β-Si3N4 (P63/m), +1.5% biaxial strain in the (0001) plane
functional: GGA-PBE
lattice constant a: 7.779 Å
lattice constant c: 2.910 Å
density: 3.055 g/cm³
mean distance to the nearest neighbour: 1.757 Å
shortest distance from Si to its first shell of neighbours: 1.756 Å
longest distance from Si to its first shell of neighbours: 1.767 Å
measured: unstrained Si3N4 (P63/m): density = 3.21 g/cm³ (ceramic, 298 K, hot-pressed with 1% MgO, buoyancy); unstrained Si3N4 (hexagonal, P63/m): a = 7.608, c = 2.911 Å (298 K, hexagonal form with the shorter c axis)

cubic TiMoRe₂ (Fm-3m, cubic), biaxially strained by -1% in the (110) plane
functional: PET-OMat-S (machine-learned potential)
volume: 15.1 Å³ per atom